{"formula": "tetragonal Al2Cu", "sg": "I4/mcm", "case": "B atoms randomly occupying interstitial sites, c = 2.9/100 per lattice site", "xc": "DFT (PBEsol)", "remark": "the interstitials may not be on their most stable site", "rms displacement u_rms of atoms from their lattice sites [Å]": 0.15, "greatest principal strain in any simulation cell with respect to the perfect crystal of equal volume, uncertain by ≤2 points [%]": 1.0, "average number of aluminum atoms coordinating an interstitial": 5, "average number of copper atoms coordinating an interstitial": 3.2}